[r²SCAN] Cu (Fm-3m, No. 225), (111) cleavage with Re replacing Cu atoms at the fracture plane, 4.52 Re per nm² or 1 per 4 primitive cells of the plane, neutral cell, cut between atomic planes 2.06 Å apart: decohesion energy without relaxation at a separation of 0.25 Å beyond the equilibrium interplanar spacing = 0.324 J/m², decohesion energy without relaxation at a separation of 0.45 Å beyond the equilibrium interplanar spacing = 0.797 J/m², decohesion energy without relaxation at a separation of 0.65 Å beyond the equilibrium interplanar spacing = 1.291 J/m², decohesion energy without relaxation at a separation of 0.9 Å beyond the equilibrium interplanar spacing = 1.838 J/m², decohesion energy without relaxation at a separation of 1.4 Å beyond the equilibrium interplanar spacing = 2.601 J/m², decohesion energy without relaxation at a separation of 2.2 Å beyond the equilibrium interplanar spacing = 3.166 J/m²
[r²SCAN] Al (Fm-3m, No. 225), (111) cleavage with Ge replacing Al atoms at the fracture plane, 3.63 Ge per nm² or 1 per 4 primitive cells of the plane, neutral cell, cut between atomic planes 2.30 Å apart: rigid separation energy in the large-separation limit = 1.649 J/m²